Computed values

With HSE, we obtain for the (Ge_Si + Zr_Si) complex in alpha-quartz silicon dioxide (charge -1, spin 1/2, about C1 symmetry, nucleus: Ge with 4 O at 1.80 to 1.95 Å, part of the defect and with the most spin) (remark: a lower, rearranged state exists) a nuclear quadrupole coupling constant CQ of ⁷³Ge of 40.1 MHz, a quadrupole asymmetry parameter of 0.54, an atomic spin population (Voronoi partitioning) of 0.536 electrons, a net s-electron spin within the atom's projector augmented-wave sphere of 0.218 electrons, an integrated p spin density inside the atomic PAW sphere of 0.141 electrons and a d-projected spin magnetization within the atom's PAW sphere of 0.012 electrons. Calculations on Ni adatom formation via Ni(CH₃CH(CH₃)NCHCHNC(CH₃)CH₃)* → Ni* + CH₃CH(CH₃)NCHCHNC(CH₃)CH₃* on the Al-terminated (101̄1) face of Ni₂Al₃ with RPBE//rev-vdW-DF2 yield an activation energy from the adsorbed reactant of 0.60 eV. With HSE06 on r²SCAN geometries, we obtain for a Ga atom (bonded to 4 O; 3.11 Å from the defect) at interstitial H (charge +1; as a hydroxyl; nearest metals Ga at 2.5 Å, In at 2.7 Å, Zn at 2.8 Å, Ga at 3.1 Å and In at 3.1 Å) in amorphous InGaZnO_x (In/Ga/Zn molar ratio 3/2/1) (remark: such values missed their lab check; a learned potential made the glass; includes a lasting rearrangement of the glass) a C_Q(⁷¹Ga) of 20.4 MHz. Calculations on a C atom (in C6H18N3Sn; bonded to 3 H and N; one of 6 alike) of reacted Sn(NMe2)4 (split into C6H18N3Sn (on Ge and Si) and C2H6N (on Si)) on bare Si0.5Ge0.5(100), with buckled dimers (p(2×2)) (coverage 0.82 per nm²) with PBEsol ΔSCF on r²SCAN+rVV10 geometries (remark: not checked against measurements; one random arrangement of the alloy; other products may be lower) yield a C 1s core-level shift (CLS) referenced to C with 3 H and one N as bonded neighbors in the isolated Sn(NMe2)4 molecule of -0.63 eV. With ωB97M(2) with measured sublimation enthalpies and rev-vdW-DF2's formation energy of the solid, we obtain for the Ti(C₆H₆)₂/SiH₂Cl₂ process 5 Ti(C₆H₆)₂ (gas) + 9 SiH₂Cl₂ (gas) -> Ti₅Si₃ (solid) + 10 C₆H₆ (gas) + 6 SiHCl₃ (gas) + 6 H₂ (gas) (remark: the same calculation in ωB97M-V missed its lab check) a ΔHr at 298 K of -7.11 eV. Calculations on a Ga atom (with a share of the trapped electrons; neighbours O at 1.89, 1.89 and 2.06 Å; nearest metal Zn at 2.52 Å; 1.95 Å from the defect) at an O vacancy (charge 0; the missing O was bonded to 2 Ga and 1 Zn; nearest metals Zn at 1.5 Å, Ga at 1.9 Å, Ga at 2.4 Å, Zn at 3.2 Å and Zn at 3.4 Å) in a-Ga-Zn-O (cation ratio Ga:Zn = 1:2) with LAK on r²SCAN geometries (remark: such values missed their lab check; a learned potential made the glass) yield a C_Q(⁷¹Ga) of 28.2 MHz and a η (EFG) of 0.84. Calculations on the reaction Ge* + WF6(g) → [1 W in Ge's place, with 2 F adsorbed]* + GeF4(g) at a top Ge atom (originally bonded to 5 O) on (110) face of rutile GeO₂ without adsorbates (surface area of 1.43 nm² per cell) with RPBE//r²SCAN+rVV10 (remark: not checked against measurements; sensitive to the slab's thickness) yield a reaction energy for the conversion step of -0.14 eV. Calculations on an adatom of Mg on free-standing monolayer 2H-MoTe2 with HSE (remark: may be a broken-symmetry spin state; such sites, shapes and spins missed their lab check) yield a net spin magnetic moment (q = -1) of 1 Bohr magnetons. With GGA-PBEsol, we obtain for orthorhombic (oIII, Pca2_1) ZrO₂ with 3.12% of its oxygen sites left vacant without charge compensation (in-plane lattice fixed to that of the (111)-oriented polar phase under 0% biaxial strain, own lowest-energy orientation, Zr₃₂O₆₂ supercell) (remark: not checked against measurements) a smallest pseudocubic lattice constant of 5.049 Å, a pseudocubic lattice parameter bpc, with apc ≤ bpc ≤ cpc of 5.051 Å and a largest of the three pseudocubic cell lengths of 5.252 Å. Calculations on Zn on In's site in bixbyite In2O3 (Ia-3) (C2-symmetric In site, neutral, 1 unpaired electron) with HSE06 (partly with r²SCAN force constants) + T-matrix (remark: not checked against measurements; leaves out scattering by the defect's spin or reorientation; the change in the bonds probably reaches beyond the atoms calculated) yield a f_res,min from the phonon scattering phase shifts, sharp or broad resonance of 3.0 THz. Calculations on randomly placed Zr atoms on W sites in W (tungsten) (Im3̄m) (12.0 defects per 100 lattice sites) with LDA on PBEsol geometries yield a DOS at EF of 0.42 states/(eV atom). With ωB97M-V/C-PCM//B3LYP-D4, we obtain for the breaking of the Si-O bond in a cluster model of SiO₂, Si(OH)₃-OSi(OH)₃, on reaction with HF in the aqueous phase (4 extra explicit H2O, [etchant] = 1 M, associative pathway) (remark: this method missed its lab check) a free energy of the pre-reaction complex with respect to the isolated reactants at 25 °C of 23.4 kJ mol⁻¹, a relative Gibbs energy of TS1 (Si-F formation, 25 °C, separated reactants taken as zero) of 63.2 kJ mol⁻¹, a G(first intermediate, adduct) − G(separated reactants) at 25 °C of 28.5 kJ mol⁻¹, a ΔG(separated reactants → TS2) at 25 °C (H transfer) of 34.9 kJ mol⁻¹, a Gibbs free energy of the second intermediate (adduct) relative to the separated reactants at 25 °C of 30.6 kJ mol⁻¹ and a G(TS3, Si-O breaking) − ΣG(isolated reactants) at 25 °C of 32.1 kJ mol⁻¹. With r²SCAN + T-matrix and Boltzmann transport, we obtain for interstitial Fe in wurtzite ZnO (P63mc) (charge +3, 5 unpaired electrons, no free-carrier scattering, 1e20 defects/cm³, averaged over directions) (remark: this method missed its lab check on dopants that give free carriers; the defect's scattering is probably a little low; leaves out scattering by the defect's spin or reorientation) a phonon thermal conductivity kph at 300 K for a Casimir length of 20 nm of 7.14 W/(m K), a phonon thermal conductivity kph at 300 K for a Casimir length of 100 nm of 10.8 W/(m K) and a phonon thermal conductivity kph at 300 K for a Casimir length of 1000 nm of 14.7 W/(m K). Calculations on the removal of one surface atom as SiCl2(g) on initially bare Si(111), with adatoms and rest atoms (2×2), after adsorbing 7.8 Cl per nm² (1.53 nm² cell) with r²SCAN+rVV10 (remark: not checked against measurements; a rebuilt layer, which a real surface needn't reach; an upper bound) yield a minimum removal energy over the sites sampled, any ligands coming from the surface of 3.74 eV. With DD-r²SCAN + one-dimensional multiphonon theory with HSE06 coupling, we obtain for Nᵢ in wurtzite aluminum nitride (spin-polarized, total moment 2 μB at charge state +1 and 1 μB at charge state 0) (remark: such values missed their lab check badly, and real capture can be far faster) a direct multiphonon hole capture cross-section at 300 K, charge state 0 of 4e-20 cm². Calculations on the dissociation of adsorbed CHCHC into adsorbed CHC and CH on the Si-terminated Mo₅Si₃(110) surface with rev-vdW-DF2 yield a d(C–C) at the saddle point for the bond being cleaved of 1.91 Å, a modulus of the imaginary harmonic frequency of the transition structure on a rigid slab of 441 cm^-1, a net QTAIM charge on the adsorbate in the transition state of -2.61 e and a ZPE correction to the forward barrier of -0.09 eV. Calculations on a substrate-free film of 8 cation planes cut parallel to (100) from a halite-type MgO crystal (Fm-3m) ((2×2) surface cell of 35 Å², 4 HF adsorbed per side) with r²SCAN+rVV10 (remark: not checked against measurements) yield a mean cation–F bond length for 2-coordinate F at the surface of 1.92 Å, an average Bader charge on surface F atoms bonded to 2 cations of -0.87 e, a mean cation–F bond length for 3-coordinate F at the surface of 2.00 Å, an average Bader charge on surface F atoms bonded to 3 cations of -0.88 e, an avg. M–OH bond length (surface OH, bound to 3 cations) of 2.04 Å and an average q_Bader of surface OH bound to 3 cations of -0.83 e. Calculations on CF₄ on chlorinated monoclinic HfO₂(1̄11) with 2.3 terminal and 6.9 bridging Cl per nm² (molecularly adsorbed at 0.76 per nm²) with r²SCAN+rVV10 yield a deformation energy of the substrate of 0.00 eV, an adsorbate preparation energy of 0.00 eV, an interaction energy between the distorted adsorbate and distorted surface of -0.21 eV, a non-local van der Waals contribution to the adsorption energy of -0.16 eV, a ΔZPE of adsorption of 0.01 eV and a highest-frequency harmonic mode of the adsorbate of 1249 cm^-1. Calculations on SiH3Cl adsorbed on Co/Si-terminated CoSi(100) precovered with 2.6 acac per nm² (1.56 nm² cell, acac: acetylacetonate) with r²SCAN+rVV10//rev-vdW-DF2 (remark: the same calculation in rev-vdW-DF2 missed its lab check on clean surfaces; it may split as it lands; the slab's lower magnetic state isn't used; the clean surface's cell may differ in width) yield a change in adsorption energy relative to the clean surface (positive = weaker binding) of 1.08 eV. Calculations on the reaction Al(CH₃CH(CH₂)CH₃)(EtCp)* → Al(CH₃CH(CH₂)CH₃)* + (EtCp)* on Al/Ru-terminated RuAl(110) with harmonic transition-state theory on rev-vdW-DF2 (remark: this method missed its lab check on barriers) yield a log10 of the reverse rate constant in s⁻¹ at 300 °C, per site at unit coverages of 8.2. Calculations on the reaction Hf(CH3O)(MeCp)2(CH2)* → Hf(CH3O)(MeCp)2* + CH2* on Si-terminated HfSi(210) (axes b < c < a) with rev-vdW-DF2 yield a Hf–C distance in the transition state, breaking bond of 3.85 Å, a modulus of the imaginary harmonic frequency of the transition structure on a rigid slab of 226 cm^-1, a net QTAIM charge on the adsorbate in the transition state of -0.65 e and a ZPE correction to the forward barrier of -0.07 eV. Calculations on a Sb atom (in C4H12N2Sb; bonded to 2 N, and to O of the surface) of the adsorbed product of the step O-H* + Sb(NMe2)3 → O-Sb(NMe2)2* + HNMe2 on (0001)-oriented α-Al₂O₃ with its surface hydroxylated to 15.3 bridging OH per nm² (coverage 0.73 × 10¹⁴ cm⁻²) with HSE06 ΔSCF on r²SCAN+rVV10 geometries (remark: not checked against measurements; the product may have lower forms; less sure, as electrons probably drifted into a level that the hole pulls down) yield a core-level Sb 3d5/2 binding-energy shift (relative to Sb bonded to 3 N in gaseous Sb(NMe2)3) of -0.64 eV. Calculations on a single Pt adatom at a close-packed step of Rh(100) with RPBE yield an energy change on moving from the terrace to the foot of the step of -0.265 eV. Calculations on an O atom (bonded to 3 Ga; 2.98 Å from the defect) at interstitial H (charge -1; as a hydroxyl; nearest metals Ga at 2.2 Å, Ga at 2.4 Å, In at 2.7 Å, In at 3.0 Å and Ga at 3.2 Å) in amorphous In-Ga oxide (In:Ga = 1:5) with HSE06 on r²SCAN geometries (remark: such values missed their lab check; a learned potential made the glass; metals trap two of the electrons, and in HSE06 such forms are almost never as stable as charge +1; includes a lasting rearrangement of the glass; the sign means little, as η is near 1) yield a ¹⁷O quadrupolar coupling constant C_Q of -5.18 MHz.